First-principles data

- pristine TiN(100), reaction [C6H6N]* + NiCp2 → C5H5* + [C6H6N]Ni(C5H5) (NiCp2 = bis(cyclopentadienyl)nickel) at a full inhibitor layer of aniline (bound by aniline → C6H6N* + ½ H2; 4.5 per nm²), lateral cell area 1.78 nm², under 10 Pa of gas: transition-state theory on optB88-vdW//r2SCAN+rVV10 (remark: not checked against measurements; a structure isn't fully relaxed; from a constrained structure, not a true saddle; with estimated vibrations) log10 of the reactive uptake coefficient at 250 °C -42.5